Computed values

We ran RPA@r2SCAN on BaO6PbW2 (space group Fm-3m, #225) and found that its formation energy from the elements is -2.1 eV/atom.
When PdTi2Zr (space group P4/mmm, #123) is calculated with r2SCAN, the formation energy from the elements is -0.3 eV/atom.
We ran r2SCAN on ordered Ba0.25Ca0.75O (space group P4/mmm, #123) and found that its formation energy from the elements is -3.0 eV/atom.
We ran PBEsol on As4Ga3In3Sb2 (space group P3m1, #156) and found that its formation energy from the elements is -0.2 eV/atom.